Relaxed structures from a DFT study of the aqueous oxidation of the Si-H bond of Si(SiH3)2(OH)-H (a cluster model of silicon) by H2O2 with HF; 3 further explicit waters, its parts already together, multistep oxidation

They can include metastable forms and fragments. Learned potentials proposed many of the starting structures.

The reactants' complex (1 F, 17 H, 6 O and 3 Si atoms, singlet), relaxed in B3LYP-D4 in a continuum of water:
27
pbc="F F F"
O -0.261 0.534 1.198
Si -1.235 1.753 0.594
Si 0.112 3.186 -0.695
Si -3.014 0.926 -0.706
H -1.81 2.518 1.737
O -0.931 -2.025 0.976
O -1.389 -2.304 -0.361
F 2.732 -1.398 -0.357
O 1.35 -3.381 0.958
O 2.365 0.485 1.024
O 0.444 -1.084 -1.895
H -0.546 -0.421 1.119
H 1.225 3.762 0.106
H -0.711 4.3 -1.237
H 0.697 2.429 -1.836
H -3.885 2.081 -1.058
H -3.829 -0.069 0.038
H -2.524 0.309 -1.965
H -0.091 -2.571 1.05
H -0.743 -1.799 -0.934
H 1.371 0.533 1.153
H 1.945 -2.738 0.515
H 1.754 -3.549 1.823
H 2.598 -0.543 0.29
H 2.755 0.37 1.906
H 1.296 -1.173 -1.419
H 0.327 -0.131 -2.025

The products' complex (1 F, 17 H, 6 O and 3 Si atoms, singlet), relaxed in B3LYP-D4 in a continuum of water:
27
pbc="F F F"
O -0.068 0.211 1.338
Si 1.078 -0.638 0.483
Si 1.092 -2.883 1.186
Si 3.083 0.549 0.814
H -1.134 -0.791 -1.507
O -2.08 -0.523 -1.531
O 0.691 -0.713 -1.136
F 0.868 1.522 -2.599
O -1.306 2.096 -1.854
O -2.551 -0.755 1.171
O -0.732 2.797 0.657
H -0.472 1.905 0.991
H 2.126 -3.66 0.451
H 1.383 -2.972 2.641
H -0.235 -3.508 0.933
H 2.937 1.954 0.346
H 3.438 0.564 2.258
H 4.195 -0.089 0.06
H -2.489 -1.034 -2.246
H -0.991 -0.174 1.37
H 0.857 0.082 -1.699
H -0.12 1.819 -2.284
H -1.742 1.21 -1.773
H -2.63 -1.683 1.443
H -2.549 -0.773 0.185
H -1.176 2.412 -0.913
H -1.474 3.073 1.217

An intermediate (1 F, 17 H, 6 O and 3 Si atoms, singlet), relaxed in B3LYP-D4 in a continuum of water:
27
pbc="F F F"
O -1.657 2.273 -0.871
Si -0.327 1.253 -0.115
Si -0.791 -0.623 -1.463
Si 1.276 2.823 -0.823
H -0.936 1.342 1.243
O 2.017 -0.352 0.054
O 1.038 0.285 0.912
F -1.894 2.722 -3.229
O 1.946 -3.063 0.903
O -2.228 -2.054 1.803
O 0.294 -1.606 2.309
H 0.856 -2.338 1.9
H -2.267 -0.784 -1.609
H -0.257 -0.425 -2.841
H -0.256 -1.918 -0.964
H 1.202 3.05 -2.294
H 2.679 2.443 -0.501
H 1.018 4.141 -0.175
H 2.823 0.165 0.236
H -0.678 -1.802 2.098
H 2.185 -2.206 0.487
H -2.544 2.095 -0.519
H -1.79 2.527 -2.231
H -2.367 -2.622 1.028
H -2.681 -1.223 1.585
H 0.586 -0.737 1.726
H 2.75 -3.365 1.353

An intermediate (1 F, 17 H, 6 O and 3 Si atoms, singlet), relaxed in B3LYP-D4 in a continuum of water:
27
pbc="F F F"
O 0.301 2.44 -0.85
Si 0.326 0.077 -0.355
Si 2.355 0.176 -1.521
Si 0.355 0.854 1.865
H -0.89 0.285 -1.168
O 0.118 -1.639 0.049
O 0.106 -2.424 -1.176
F -2.074 -1.979 1.105
O -2.341 2.813 -0.388
O 2.274 -3.943 -0.814
O -3.446 0.533 0.799
H 0.855 3.081 -0.379
H 3.166 1.316 -1.02
H 2.123 0.37 -2.976
H 3.142 -1.071 -1.331
H 1.613 1.619 2.073
H 0.328 -0.272 2.836
H -0.792 1.751 2.146
H -1.172 -1.903 0.688
H 0.907 -3.009 -1.035
H -2.976 -0.318 0.893
H -0.643 2.697 -0.667
H -2.554 3.527 0.231
H 2.286 -4.384 0.05
H 3.042 -3.349 -0.797
H -3.719 0.759 1.701
H -2.689 1.994 0.041
